First-principles data

According to DFT (PBEsol), the (100) surface of HfNbO4 [#119] (d_slab = 7.9 Å) has a specific surface energy of 0.87 J/m2.

According to DFT (LDA), the full-Heusler Co$_2$MnSi(110) surface (5.9 Å film) has a net magnetization of 1.07 μB/atom.

According to DFT (PBE), FeCoB [Pbcm] has a formation enthalpy of -0.28 eV per atom.

At the DFT (PBE) level, Co$_2$NiAl [I4/mmm] shows an electronic DOS in a window of about ±0.2 eV centered on the Fermi energy of 1.213 states/eV per atom, a ⟨v$_F$⟩ of 2.232 10⁵ m/s, a spin polarisation in the vicinity of the Fermi level of -69.69 % and a largest local spin magnetic moment μ$_{spin}$ of 1.282 μB.

At the HSEsol level, the Ga$_3$PAsSb(11$\bar{2}$0) surface [P3m1] (6.1 Å film) shows a conduction band minimum below the vacuum level of 4.71 eV.

At the PW91 level, the zinc(II) oxide(10$\bar{1}$0) surface (5.6 Å film) (remark: doubtful: it includes the strain energy of another functional's geometry) shows a specific surface energy of 1.00 J/m2.

According to rev-vdW-DF2, the 4H-carborundum(10$\bar{1}$0) surface (8.0 Å film, hydrogen-capped) has an ionisation energy of 5.24 eV.

At the RPBE level, the Os$_2$P$_2$NCl(010) surface [Pc] (16.8 Å film) shows a work function of 5.05 eV.

According to PW91, the GeSi$_3$(11$\bar{2}$0) surface [R3m] (3.9 Å film, hydrogen-capped) has a conduction band minimum below the vacuum level of 2.97 eV.

At the DFT (PBEsol) level, the (101) surface of theta-Al2Cu [I4/mcm] (3.8 Å film) shows a work function of 4.54 eV.

At the rev-vdW-DF2 level, a sheet of 1T-FeCl2 [P-3m1] (4 layers) shows a net magnetization of 1.33 μB/atom.

At the DFT (PBE) level, RuRh$_3$Ni$_2$ [C2/m] shows an electronic DOS in a window of about ±0.4 eV centered on the Fermi energy of 1.522 states/eV per atom, a spin polarisation in the vicinity of the Fermi level of -0.82 % and a largest local spin magnetic moment μ$_{spin}$ of 0.229 μB.

At the DFT (PBEsol) level, the Cd$_2$AsCl(11$\bar{2}$0) surface [P3m1] (8.9 Å film) shows an average nearest-neighbor distance ⟨d$_{NN}$⟩ of 2.554 angstrom, a film thickness (nucleus to nucleus) of 7.784 angstrom and a minimum atomic pair distance r$_{min}$ of 2.505 angstrom.

According to DFT (PBEsol), Sc$_3$Al$_2$N$_5$ [Immm] has an a of 3.034 angstrom, a lattice constant b of 4.389 angstrom, a c-axis length of 15.16 angstrom, a mass density of 4.258 g/cc, an average nearest-neighbor distance ⟨d$_{NN}$⟩ of 2.106 angstrom and a minimum atomic pair distance r$_{min}$ of 2.033 angstrom.

At the DFT (PBE) level, the NaNdS$_2$(11$\bar{2}$0) surface [R$\bar{3}$m] (4.1 Å film) shows a net magnetization of 0.75 μB/atom.

According to DFT (PBEsol), the LaNiSi(110) surface [I4$_1$md] (4.4 Å film) has a work function of 2.96 eV.

According to DFT (PBEsol), the Li$_{Ni}$ defect (next to 4 Mn and 8 Ni) in MnFePtNi$_5$ [P4/mmm] (5% Li) has an electronic DOS in a window of about ±0.4 eV centered on the Fermi energy of 0.893 states/eV per atom, a spin polarisation in the vicinity of the Fermi level of -18.81 %, a total magnetic moment per cell of 37.64 μB and a largest local spin magnetic moment μ$_{spin}$ of 3.295 μB.

At the hybrid DFT (HSE06) level, the neutral Pb$_{Sn}$ defect (next to 6 Te) in Sn$_2$PbSeTe$_2$ [P3m1] (24-atom cell) shows a theoretical widest band gap in the vicinity of the Fermi level of 0.269 eV and a theoretical E$_{LUMO}$ − E$_{HOMO}$ of 0.269 eV.

According to PET-OMAD-S (machine-learned potential), HfZr$_2$TiSi$_4$ [Pm] has a K$_0$ of 141 GPa.

According to DFT (PBE), the alpha-Sr$_2$VO$_4$(001) surface (12.8 Å film) has an electronic DOS in a window of about ±0.2 eV centered on the Fermi energy of 0.374 states/eV per atom, a spin polarisation in the vicinity of the Fermi level of 84.36 % and a largest local spin magnetic moment μ$_{spin}$ of 0.731 μB.

At the DFT (PBEsol) level, Al4As3P [P-43m] shows an empirically estimated Vickers hardness of 6.179 GPa, a polycrystalline longitudinal elastic wave velocity v$_l$ of 6.203 km/s, a transverse sound velocity v$_t$ of the polycrystalline aggregate of 3.475 km/s and a Debye characteristic temperature from elastic data of 409.2 K.

According to DFT (PBE), the (11-20) surface of HfZrN2 [P-6m2] (6.2 Å film) has a work function of 3.15 eV.

According to PBE+D3(BJ), the In$_2$AlPAs$_2$(010) surface [Cm] (8.4 Å film) has a conduction band minimum below the vacuum level of 3.94 eV.

At the DFT (LDA) level, the neutral V$_{N}$ defect (site 8 of 8) in SnGe$_2$Si$_3$N$_8$ [Pm] (28-atom cell) (remark: doubtful) shows a total magnetic moment per cell of 0.106 μB and a largest local spin magnetic moment μ$_{spin}$ of 0.048 μB.